Crystal & Method & Remark & Si-C distance in the transition state (breaking bond) [Å] & Magnitude of the transition state's imaginary frequency (rigid slab) [cm-1] & Net Bader charge on the adsorbate in the transition state [e] & Zero-point correction to the forward barrier [eV] \\
\hline
reaction Si(CH3)2(OCH(CH2N(CH3)2)(CH3))* → Si(CH3)(OCH(CH2N(CH3)2)(CH3))* + CH3* on Cu(111) & rev-vdW-DF2 & - & 2.87 & 92 & 0.01 & -0.08 \\
surface step cyclo[CH(SiH$_{2}$)CHCHCHCH]* → (Cp)* + SiH$_{2}$* on the Si-terminated C54-TiSi$_{2}$(111) surface & rev-vdW-DF2 & - & 2.12 & 61 & -0.35 & -0.04 \\
the reaction cyclo[CH(SiCl2)CHCHCHCH]* → (Cp)* + SiCl2* on Co/Si-terminated CoSi(100) & rev-vdW-DF2 & - & 2.56 & 148 & -0.42 & -0.02 \\
cyclo[CH(SiH)CHCHCHCH]* ⟶ (Cp)* + SiH* on NiSi(111) with mixed Ni/Si termination & rev-vdW-DF2 & - & 2.65 & 165 & -0.93 & -0.03 \\
scission of surface-bound Si(CH$_{3}$)$_{3}$(OH) into surface-bound Si(CH$_{3}$)$_{2}$(OH) and CH$_{3}$ on Mo(110) & rev-vdW-DF2 & the saddle is mainly another motion than the bond's breaking & 1.94 & 110 & -0.38 & -0.05 \\